Computed values

At the DFT (PBEsol) level, Mg at the Σ = 9 (114)[1-10] symmetric tilt grain boundary in bcc Mo (solute concentration per unit boundary area: 1.19 nm⁻²) (remark: the same calculation in r2SCAN missed its lab check) shows a minimum segregation energy over all sites, relative to the most stable bulk Mo site (negative if bound) of -1.06 eV.